crystal & system & theory & remark & result \\
\hline
Al(CH$_{2}$CHCH$_{2}$)* on Al/Rh-terminated RhAl(110) & - & rev-vdW-DF2 & - & minimum adsorbate–surface Al–Rh distance 2.44 angstrom; shortest aluminum-aluminum bond from adsorbate to surface 2.88 angstrom; largest C-H bond length inside the adsorbate 1.10 angstrom; d$_{max}$(C-C) within the adsorbate 1.48 angstrom; aluminum–carbon bond length in the adsorbate 1.99 angstrom \\
AlH3(NMe3) adsorbed on bare Rh(111) & coverage 1.01 per nm², intact & r²SCAN+rVV10 & partly dissociated, with a bond stretched by over 18% & shortest Al-Rh bond length between adsorbate and surface 2.35 angstrom; shortest H-Rh bond length between adsorbate and surface 1.62 angstrom; largest-magnitude change in Al-H bond length on adsorption (signed) 0.327 angstrom; largest-magnitude change in Al-N bond length on adsorption (signed) -0.065 angstrom \\